DFT results

r²SCAN+rVV10 run on SrCaSn in Pnma, #62, (100) slab finished: surface energy = 0.7 J/m²
r2SCAN run on Er₂FeIr₃ in P6₃/mmc, #194, neutral V(Fe) defect (remark: 4f moments left out) finished: M_tot(with vacancy) − M_tot(pristine) = 3.51 μB
the study of adsorption in BEEF-vdW (on RPBE's structures) run on MgNiSi2 in P21/m, (11-2) surface finished: standard deviation of the hydrogen adsorption energy over the BEEF-vdW ensemble = 0.11 eV
r²SCAN+U run on Ni₂CoV₃(PO₄)₆ in R3, #146 finished: V/N = 12 A^3/atom